DFT results

Crystal	Theory	TS Si···Br distance (bond cleavage) [angstrom]	Magnitude of the imaginary frequency at the transition state in the rigid-slab approximation [cm^-1]	net QTAIM charge on the adsorbate in the transition state [e]	Zero-point energy correction to the forward activation energy [eV]
TiSi₂(131) surface step SiHBr(ad) → SiH(ad) + Br(ad) (Strukturbericht C54, Si/Ti-terminated, cell edges a < b < c)	rev-vdW-DF2	2.68	59	-0.62	-0.02